{"compound": "monoclinic Zn3TeO6", "space_group": "C2, no. 5", "method": "r²SCAN", "formation energy per atom [eV per atom]": -1.43}
{"compound": "LaRe2As5", "space_group": "P-1", "system": "no spin", "method": "r²SCAN+rVV10", "formation energy per atom [eV per atom]": -0.53}
{"compound": "triclinic Be4Si2BPN8", "space_group": "P1, no. 1", "method": "r²SCAN", "formation energy per atom [eV per atom]": -1.26}
{"compound": "cubic Mg6Ni18Ge8Si7", "space_group": "Pm-3, no. 200", "system": "spin-unpolarized", "method": "r²SCAN", "formation energy per atom [eV per atom]": -0.36}
{"compound": "orthorhombic LaY2GaO6", "space_group": "Cmc2_1, no. 36", "method": "r²SCAN", "formation energy per atom [eV per atom]": -3.40}
{"compound": "monoclinic ZrTiVO6", "space_group": "P2_1/c, no. 14", "method": "r²SCAN+U", "formation energy per atom [eV per atom]": -3.18}
{"compound": "CmNi", "space_group": "Cmcm", "method": "r²SCAN", "formation energy per atom [eV per atom]": -0.32}
{"compound": "monoclinic CuCo2Se3", "space_group": "C2/m, no. 12", "method": "r²SCAN+rVV10", "formation energy per atom [eV per atom]": -0.23}